Within LAK, a neutral Si vacancy in chalcopyrite BeSiN2 (I-42d) (32-atom cell, from the pure elements) (remark: doubtful: it includes the strain energy of another functional's geometry) is found to have a defect formation energy of 9.3 eV. Within GGA-PBEsol, a neutral Al-on-Sc antisite (site 1 of 2) in Sc4AlN5 (R-3m) (40-atom cell, from the pure elements) (remark: doubtful: it includes the strain energy of another functional's geometry) is found to have a defect formation energy of 2.4 eV. A neutral Sn-on-Ge antisite in TiSnGe2O8 (Cmmm) (24-atom cell, from the pure elements) was studied in GGA-PBEsol, where its defect formation energy equals 0.3 eV. A neutral antimony vacancy in Al3AsSb2 (Cm) (30-atom cell, from the pure elements) was studied in r²SCAN, where its defect formation energy equals 3.9 eV. Within GGA-PBEsol, a neutral O vacancy (site 2 of 4) in HfSnGe2O8 (Cmm2) (24-atom cell, from the pure elements) is found to have a defect formation energy of 4.6 eV. Within PET-OMAD-S (machine-learned potential), neutral tellurium on the selenium site in Li2Cu2SeTe (P4mm) (24-atom cell, from the pure elements) is found to have a defect formation energy of 0.4 eV. A neutral copper vacancy in Pt2CuAl6 (P-3m1) (36-atom cell, from the pure elements) was studied in LAK (remark: doubtful: it includes the strain energy of another functional's geometry), where its defect formation energy equals 1.6 eV. Within PET-OMat-S (machine-learned potential), a neutral tin vacancy (site 4 of 4) in Sn2S2TeSe (P3m1) (36-atom cell, from the pure elements) (remark: doubtful: it includes the strain energy of another functional's geometry) is found to have a defect formation energy of 0.7 eV. Within GGA-PBEsol, neutral phosphorus on the arsenic site in Al4P3As (I-42m) (under -0.5% of biaxial strain in the (001) plane, 40-atom cell, from the pure elements) is found to have a defect formation energy of -0.3 eV. A neutral hydrogen interstitial defect in Co2HfSi2 (I4/mmm) (25-atom cell, from the pure elements) was studied in PET-OMat-S (machine-learned potential), where its defect formation energy equals 0.6 eV. Within GGA-PBEsol, neutral tungsten on the phosphorus site in a sheet of WPCl (36-atom cell, from the pure elements) is found to have a defect formation energy of 3.2 eV. Within WC, neutral gallium on the indium site in CuPt-ordered InGaP2 (R3m) (28-atom cell, from the pure elements) (remark: doubtful: it includes the strain energy of another functional's geometry) is found to have a defect formation energy of -0.4 eV. Within optB88-vdW, a neutral H vacancy in epsilon-HfH2 (I4/mmm) (24-atom cell, H-rich) (remark: doubtful: it includes the strain energy of another functional's geometry) is found to have a defect formation energy of 0.8 eV. Within r²SCAN, a neutral Nb vacancy in NbWSe4 (P-6m2) (24-atom cell, from the pure elements) (remark: doubtful: it includes the strain energy of another functional's geometry) is found to have a defect formation energy of 4.5 eV. A neutral Mo-on-W antisite (site 1 of 2) in a sheet of W2MoS6 (27-atom cell, from the pure elements) was studied in MACE-MPA-0 (machine-learned potential), where its defect formation energy equals -0.1 eV. A neutral Hf vacancy in Hf2ZrSe6 (C2/m) (27-atom cell, from the pure elements) was studied in r2SCAN+D3(BJ) (remark: doubtful: the cell, or its vacuum, may be too small for this result), where its defect formation energy equals 7.6 eV. Within SevenNet-l3i5 (machine-learned potential), a neutral oxygen self-interstitial in tausonite (strontium titanate) (40-atom cell, from the pure elements) is found to have a defect formation energy of 3.9 eV. Within vdW-DF-cx, a neutral antimony vacancy in NiCuSb2 (P-3m1) (36-atom cell, from the pure elements) (remark: doubtful: it includes the strain energy of another functional's geometry) is found to have a defect formation energy of 2.0 eV. A neutral N vacancy (next to 4 Mo and 2 Ti) in TiMoN2 (C2/m) (32-atom cell, from the pure elements) was studied in r²SCAN (remark: doubtful: it includes the strain energy of another functional's geometry), where its defect formation energy equals 2.8 eV. Neutral sulfur on the selenium site in Pb2SSe (R-3m) (28-atom cell, from the pure elements) was studied in PET-OMAD-S (machine-learned potential), where its defect formation energy equals 0.0 eV. Within PW91, a neutral palladium self-interstitial in PdSeS (Pca21) (24-atom cell, from the pure elements) (remark: doubtful: it includes the strain energy of another functional's geometry) is found to have a defect formation energy of 1.1 eV. A neutral carbon interstitial defect in nickel disilicide (I4/mcm) (under +0.8% of biaxial strain in the (001) plane, 24-atom cell, Si-rich) was studied in PET-OMat-S (machine-learned potential), where its defect formation energy equals 2.2 eV. Within GGA-PBEsol, a neutral indium vacancy in InAlSb2 (R3m) (28-atom cell, from the pure elements) is found to have a defect formation energy of 2.1 eV. Within GGA-PBE, a neutral oxygen interstitial defect in PdHf2 (Fm-3m) (24-atom cell, Hf-rich) is found to have a defect formation energy of -3.0 eV.